Calculated properties

| Compound | System | Functional | Remark | Result |
|---|---|---|---|---|
| V_O–2H complex near the interface of a-Al2O3 on a-InGaZn4O7 | 0.2 Å into the a-InGaZn4O7 from interface 2 | HISS | one site in one model; the passivant doesn't stay bonded at the defect; includes a wider rearrangement of the stack; the same calculation in HSE06 missed its lab check | transition level above valence band of amorphous InGaZn4O7 (+4/+2) 2.80 eV |
| nitrogen on the oxygen site near the interface of a-HfO2 on a-InGaZn4O7 | 0.5 Å into the a-InGaZn4O7 from interface 1 | TASK | one site in one model; the glass itself may hold the carrier; the same calculation in HSE06 missed its lab check | transition level above valence band of amorphous InGaZn4O7 (+1/-1) 0.73 eV |